First-principles data

Calculations on the surface reaction MoO2F2(ads) + AlH3(ads) → AlH3F(ads) + MoO2F(ads) on Mo(110) with harmonic transition-state theory on RPBE//rev-vdW-DF2 (remark: a much lower path may exist; DFT didn't follow the whole path; a reactant or product has no intact minimum) yield a log10(kf/s⁻¹) at 200 °C, per site at unit coverages of -3.5, a log10(kf/s⁻¹) at 300 °C, per site at unit coverages of -0.7 and a log10(kf/s⁻¹) at 400 °C, per site at unit coverages of 1.2. Calculations on the surface reaction CH2CCH2* + O* ⟶ CH2CCH* + OH* on the Ru(10-11) slab with harmonic transition-state theory on RPBE//rev-vdW-DF2 yield a log10(kf/s⁻¹) at 200 °C, per site at unit coverages of 1.2, a log10(kf/s⁻¹) at 300 °C, per site at unit coverages of 3.3, a log10(kf/s⁻¹) at 400 °C, per site at unit coverages of 4.7 and a log₁₀(k_−1/s⁻¹), reverse step, per site with θ = 1 for each reacting adsorbate, T = 300 °C of 4.2.